DFT results

calcium hafnium oxide (Ca2HfO4) (Pbam) | a photodiode's simulation (drift-diffusion, with HSE06's gap and AMSET on r²SCAN's bands) | product of 3 dB bandwidth and QE 0.00 GHz | QE (λ = 266 nm) 0.00 %
sulvanite-type Cu3VTe4 (P-43m) | r²SCAN+rVV10, harmonic | one-dimensional root-mean-square displacement of tellurium at 298 K from dispersion-corrected r2SCAN 0.1044 angstrom
Sr2YFe2AlO7 (Ima2) | PBEsol+DMFT at 600 K with no U on the anions, paramagnetic, at long wavelengths | n(ω→0) from DMFT 2.04
Sr4Cd3Tl (I4/mmm) | r2SCAN | shear modulus G 18 GPa | modulus of elasticity in tension 45 GPa